DFT results

Within r²SCAN+rVV10, Rb2Cr2UTe6 (space group C2/m) is found to have a ΔHf of -0.85 eV atom⁻¹. La6Ir3Au2 (space group C2/m) was studied in r2SCAN meta-GGA, where its La 5d electron count per atom (filled states) equals 2.0, its mean energy of the filled lanthanum 5d states measured from the Fermi level equals -2.46 eV, its La 4f electron count per atom (filled states) equals 0.2, its mean energy of the filled lanthanum 4f states measured from the Fermi level equals -2.35 eV, its Ir 5d electron count per atom (filled states) equals 8.0 and its mean energy of the filled iridium 5d states measured from the Fermi level equals -2.64 eV. Within r2SCAN meta-GGA, RbSb(SO4)2 (space group R32) is found to have a conduction-band density-of-states effective mass of 13 m₀, a conduction band effective density of states Nc at 300 K of 1.2e+21 per cm³, an energy separation to the next conduction band of 0.00 eV, an effective mass of holes of 13 m₀, an effective hole mass for density of states calculations of 25 m₀ and a valence band effective density of states Nv at 300 K of 3.1e+21 per cm³. Ta5Mo4Zn (space group P4/mmm) was studied in r2SCAN meta-GGA, where its mean interband ε″ (800–2500 nm) equals 49. Li3Al(BO3)2 (space group P-1) was studied in r2SCAN meta-GGA, where its Pugh's ratio B/G equals 1.71, its longitudinal acoustic velocity equals 7.38 km s⁻¹, its sound velocity vT (shear mode) equals 4.23 km s⁻¹, its average elastic wave velocity vm equals 4.70 km s⁻¹, its θ_Debye equals 661 K and its κL,min equals 2.0 W/m·K. CePN3 (space group Cmcm) was studied in r²SCAN shifted to the HSE06 gap, where its static refractive index n(0) equals 2.57, its electronic dielectric constant equals 6.63, its n at 589 nm equals 2.85, its double refraction at long wavelengths equals 0.113, its Δn(589 nm) equals 0.154 and its optical absorption edge at 1 μm⁻¹ (direct transitions only) equals 2.63 eV. Ca2NiPtSn4 (space group Amm2) was studied in r2SCAN meta-GGA, where its spectral reflectance R(λ) at 450 nm equals 51 %, its spectral reflectance R(λ) at 550 nm equals 52 %, its spectral reflectance R(λ) at 633 nm equals 52 % and its spectral reflectance R(λ) at 650 nm equals 52 %. The Mössbauer signal from 119Sn nuclei in La2Ni3PdSn4 (space group P-4m2) was studied in r2SCAN meta-GGA, where its site-averaged isomer shift δIS (CaSnO3 or SnO2 reference) equals 1.72 mm/s. Within r2SCAN meta-GGA, TaNb14Sb (space group P4/mmm) is found to have an interband imaginary permittivity ε″ at 3 eV of 20 and an interband imaginary permittivity ε″ at 5 eV of 17. Within r2SCAN meta-GGA, Ti4Nb3Bi (space group P4/mmm) is found to have a principal component of the electric field gradient at the titanium site of -2.16 ×10²¹ V/m², an EFG asymmetry (Ti) of 0.78, a magnitude of e²qQ/h at the Ti site of 12.9 MHz, a max. NQR freq. (Ti) of 2.59 MHz, a principal component of the electric field gradient at the bismuth site of -0.35 ×10²¹ V/m² and an EFG asymmetry (Bi) of 0.00. Within r²SCAN+rVV10, BaSrCa2S4 (space group Imma) is found to have a shear modulus of 35.4 GPa, a Young's modulus of 87.5 GPa, a negative ratio of transverse to axial strain of 0.24, a mass per unit volume of 3.42 g/cm3, a B of 55.7 GPa and a universal anisotropy index A^U of 0.51. CaPd3Sn2 (space group P6/mmm) was studied in r2SCAN meta-GGA, where its resistivity × MFP, worst axis equals 20.2 ×10⁻¹⁶ Ω m². Sr3TiVO7 (space group I4mm) was studied in r²SCAN+U, where its mean Bader basin volume V_Bader of Sr equals 16.0 Å^3, its mean Bader basin volume V_Bader of Ti equals 6.6 Å^3, its mean Bader basin volume V_Bader of V equals 6.6 Å^3 and its mean Bader basin volume V_Bader of O equals 13.1 Å^3. Within r2SCAN meta-GGA, Ga2Al3O8 (space group C2/m) is found to have a mean Bader basin volume V_Bader of Ga of 8.4 Å^3, a mean Bader basin volume V_Bader of Al of 3.1 Å^3 and a mean Bader basin volume V_Bader of O of 12.5 Å^3. Within r2SCAN meta-GGA, K2SrCeO4 (space group P2/m) is found to have an atomic volume of 17.6 Å³/atom. RbCr5S8 (space group C2/m) was studied in r2SCAN meta-GGA, where its electron effective mass along an axis tilted 24 degrees from [101] equals 0.52 m₀, its electron m* (∥ b) equals 5.8 m₀ and its electron effective mass along an axis tilted 16 degrees from [10−1] equals 31 m₀.